Crystal & Symmetry & System & Theory & Result & experiment \\
\hline
NiHfS$_2$ & R3m & - & r2SCAN+rVV10 & density 7.08 g/cm³; energy above competing phases 151 meV/atom; cohesive energy 5.64 eV/atom & - \\
InSb$_2$S$_4$I & C2/m & - & r2SCAN+rVV10 & density 4.87 g/cm³; energy above competing phases 19 meV/atom; cohesive energy 3.22 eV/atom & - \\
YAB (YAl$_3$(BO$_3$)$_4$) & - & - & r2SCAN+rVV10 & density 3.76 g/cm³; energy above competing phases -16 meV/atom; cohesive energy 6.88 eV/atom & density = 3.7 g/cm³ \\
Sr$_2$Zn$_2$Br & P6$_3$/mmc & - & r2SCAN+rVV10 & density 4.46 g/cm³; cohesive energy 2.65 eV/atom & - \\
KAgSc2O4 & P-3m1 & - & r2SCAN+rVV10 & density 4.60 g/cm³; energy above competing phases 0 meV/atom; cohesive energy 5.80 eV/atom & - \\
Mg2SnO4 & Pbam & - & r2SCAN meta-GGA & density 4.95 g/cm³; energy above competing phases 43 meV/atom; cohesive energy 5.05 eV/atom & Mg2SnO4 (Fd-3m): density = 4.74 g/cm³ \\
Li4P & I41/amd & - & r2SCAN meta-GGA & density 0.95 g/cm³; energy above competing phases 157 meV/atom; cohesive energy 2.42 eV/atom; states at Fermi level 0.13 per eV per atom & - \\
KBa(N$_3$)$_2$F & I4/mcm & - & r2SCAN+rVV10 & density 3.13 g/cm³; energy above competing phases 130 meV/atom; cohesive energy 4.46 eV/atom & - \\
CsIn$_3$O$_5$ & P2/m & - & r2SCAN meta-GGA & density 6.34 g/cm³; cohesive energy 4.16 eV/atom & - \\
KBe$_2$Br$_3$Cl$_2$ & C2 & - & r2SCAN+rVV10 & density 3.03 g/cm³; energy above competing phases 7 meV/atom; cohesive energy 3.55 eV/atom & - \\
ZrCu & P21/m & - & r2SCAN meta-GGA & density 7.37 g/cm³; energy above competing phases 30 meV/atom; cohesive energy 4.93 eV/atom; states at Fermi level 0.84 per eV per atom & ZrCu (amorphous): density = 7.3 g/cm³ \\
TiWB$_4$ & P6/mmm & - & r2SCAN meta-GGA & density 8.88 g/cm³; energy above competing phases 122 meV/atom; cohesive energy 6.86 eV/atom; states at Fermi level 0.33 per eV per atom & - \\
Li$_5$Ir$_2$AlSi$_2$ & R3m & - & r2SCAN meta-GGA & density 6.31 g/cm³; cohesive energy 4.00 eV/atom; states at Fermi level 0.272 per eV per atom & - \\
scheelite-type SrWO$_4$ & - & - & r2SCAN meta-GGA & density 6.33 g/cm³; energy above competing phases -122 meV/atom; cohesive energy 6.41 eV/atom & density = 6.372 g/cm³ (tetragonal, X-ray) \\
ScSBr & Cmcm & - & r2SCAN meta-GGA & density 2.98 g/cm³; energy above competing phases 5 meV/atom; cohesive energy 4.87 eV/atom & - \\
orthorhombic perovskite NdScO$_3$ & - & - & r2SCAN meta-GGA & density 6.07 g/cm³; energy above competing phases -47 meV/atom & density = 6.122 g/cm³ (perovskite, from unit-cell volume) \\
Ti$_2$O$_3$(OH)$_2$·2H$_2$O & C2/m & - & r2SCAN+rVV10 & density 2.82 g/cm³; energy above competing phases 31 meV/atom; cohesive energy 4.88 eV/atom & - \\
YAgS2 & P3121 & no spin & r2SCAN meta-GGA & density 4.89 g/cm³ & - \\
Cd$_2$(BF$_4$)As & P2$_1$2$_1$2$_1$ & - & r2SCAN+rVV10 & density 4.38 g/cm³; energy above competing phases 13 meV/atom; cohesive energy 4.02 eV/atom & - \\
Ag$_2$In & Cmcm & - & r2SCAN meta-GGA & density 9.66 g/cm³; cohesive energy 2.76 eV/atom; states at Fermi level 0.269 per eV per atom & - \\
Sr$_2$MgH$_6$ & P$\bar{3}$m1 & - & r2SCAN+rVV10 & density 3.18 g/cm³; energy above competing phases -1 meV/atom; cohesive energy 2.76 eV/atom & - \\
Rb$_2$GeBr$_4$ & I4/mmm & - & r2SCAN+rVV10 & density 3.75 g/cm³; energy above competing phases 27 meV/atom; cohesive energy 3.06 eV/atom & - \\
Pt2Al & Pnma & - & r2SCAN+rVV10 & density 15.97 g/cm³; energy above competing phases -10 meV/atom; cohesive energy 6.22 eV/atom; states at Fermi level 0.36 per eV per atom & - \\
ZnC$_2$PH$_6$Cl & Cmc2$_1$ & - & r2SCAN+rVV10 & density 1.96 g/cm³; energy above competing phases 41 meV/atom; cohesive energy 3.64 eV/atom & - \\
B$_2$O$_3$ & P6$_1$ & - & r2SCAN meta-GGA & density 3.22 g/cm³; energy above competing phases 86 meV/atom; cohesive energy 6.64 eV/atom & B2O3 (amorphous, vitreous): density = 1.8766 g/cm³ (273 K); B2O3 (phase not stated): cohesive energy = 6.467 eV per atom (heats of formation) \\
Ti3Nb2Mo & P3m1 & - & r2SCAN meta-GGA & density 6.94 g/cm³; energy above competing phases 36 meV/atom; cohesive energy 5.44 eV/atom; states at Fermi level 1.17 per eV per atom & - \\
LaGaO$_3$ & Imma & - & r2SCAN meta-GGA & density 7.23 g/cm³; cohesive energy 6.02 eV/atom & LaGaO3 (perovskite, Pnma): density = 7.208 g/cm³ (from unit-cell volume) \\
In$_2$O$_2$ICl & Pmm2 & - & r2SCAN+rVV10 & density 5.39 g/cm³; energy above competing phases 30 meV/atom; cohesive energy 3.79 eV/atom & - \\
NaGe2N3 & Cmc21 & - & r2SCAN+rVV10 & density 4.81 g/cm³; energy above competing phases -126 meV/atom; cohesive energy 4.34 eV/atom & - \\
Cs$_2$Mo$_3$Te$_3$ & P$\bar{6}$m2 & - & r2SCAN+rVV10 & density 6.11 g/cm³; energy above competing phases 100 meV/atom; cohesive energy 3.99 eV/atom; states at Fermi level 0.27 per eV per atom & - \\
CaBiO$_2$Cl & Cmcm & - & r2SCAN meta-GGA & density 5.63 g/cm³; energy above competing phases 26 meV/atom; cohesive energy 4.48 eV/atom & - \\
BaPtCdIn$_2$ & I4mm & - & r2SCAN meta-GGA & density 8.37 g/cm³; energy above competing phases 45 meV/atom; cohesive energy 3.32 eV/atom; states at Fermi level 0.63 per eV per atom & - \\